Q: What does isotropic Eliashberg theory in PBEsol give for CaY2SbPo2 (space group P-3m1)?
A: The superconducting temperature by isotropic Eliashberg theory is 0.0 K.